Rh4S3OCl4 (P3m1, trigonal)
functional: LDA
directionally averaged hole effective mass (harmonic mean): 1.604 m0

GaAlTeS (P3m1), -2.4% biaxial strain in the (0001) plane
functional: r²SCAN+rVV10
computed direct gap Eg,dir: 1.280 eV